Within LAK, K2Li2MgZnTe4 [Cm] (remark: doubtful: it includes the strain energy of another functional's geometry) is found to have a formation enthalpy of -1.04 eV/atom.

Within DFT (LDA), V2MoPd [P4/nmm] (remark: doubtful: it includes the strain energy of another functional's geometry) is found to have a formation enthalpy of -0.15 eV/atom.

Within DFT-PBEsol, LaEuPd6Au4 [Immm] is found to have a formation enthalpy of -0.55 eV/atom.

Within DFT-r2SCAN, TiNbC [Cm] is found to have a formation enthalpy of -0.69 eV/atom.

BiSF [P3m1] was studied in rVV10, where its formation enthalpy equals -1.38 eV/atom.

Ti2NiPt [P4mm] was studied in DFT-PBEsol, where its formation enthalpy equals -0.55 eV/atom.

InGa5Sb6 [R3] was studied in DFT-HSE06, where its formation enthalpy equals -0.23 eV/atom.

V3PtGeSi3 [P4mm] was studied in PET-MAD-S 1.6 (machine-learned potential), where its formation enthalpy equals -0.20 eV/atom.